First-principles data

C₁₄H₁₄O₂S₂ (#2) by r2SCAN+rVV10 -> hole effective mass at 23° from [111] 1.7 mₑ, hole effective mass at 23° from [1−1−1] 6.1 mₑ, hole eff. mass (19° from c) 11 mₑ
Fr₄TlCl₅ (#79) by r2SCAN+rVV10 -> hole effective mass along the c axis 1.0 mₑ
K₃EuSi₃O₈(OH)₂ (#62) by r2SCAN -> hole effective mass along the c axis 7.4 mₑ, hole mass along the a-axis 8.9 mₑ
RaFeTeO₆ (#149) by r2SCAN+U -> hole eff. mass (ab plane) 4.8 mₑ, hole effective mass along the c axis 4.0 mₑ
BaZrSi2O7 (P21/c) by r2SCAN -> hole eff. mass (2° from c) 3.6 mₑ, hole mass along the b-axis 7.8 mₑ, valence-band hole effective mass at an angle of 2° to the reciprocal axis a* 27 mₑ
K₅ClF₄ (#166) by r2SCAN -> hole eff. mass (ab plane) 2.5 mₑ
Na3Dy2SbTe6 (C2/m) by r2SCAN+rVV10 -> hole effective mass at 7° from the a axis 0.59 mₑ, hole mass along the b-axis 0.89 mₑ, effective mass of holes at 7° to the ab-plane normal 3.1 mₑ
cervantite (antimony tetroxide) by r2SCAN -> hole mass along the a-axis 1.7 mₑ, hole mass along the b-axis 4.9 mₑ, hole effective mass along the c axis 5.9 mₑ
Na₂MnSe₂S (#12) by r2SCAN -> hole effective mass at 3° from the a axis 0.47 mₑ, hole mass along the b-axis 1.8 mₑ, effective mass of holes at 3° to the ab-plane normal 2.0 mₑ
yttrium sulfide (Y₂S₃) (#11) by r2SCAN -> mh* along [10−1] 0.37 mₑ, hole mass along the b-axis 1.9 mₑ, hole effective mass at 2° from [101] 2.3 mₑ
Li₂Mn(AsO₄)(CO₃) (#11) by r2SCAN+U -> hole mass along the b-axis 3.7 mₑ, hole mass along the a-axis 24 mₑ
C₃H₁₀CdCl₃N (#62) by r2SCAN+rVV10 -> hole mass along the b-axis 5.0 mₑ, hole mass along the a-axis 6.5 mₑ, hole effective mass along the c axis 12 mₑ